Simulation summary

## Cu2SeSO8 in Amm2, orthorhombic
DFT (PBEsol) results
longest distance from Se to its first shell of neighbours: 1.694 Å

## InAl2SbAs2 in Imm2, orthorhombic
PET-OMAD-S (machine-learned potential) results
volume: 26.5 Å³/atom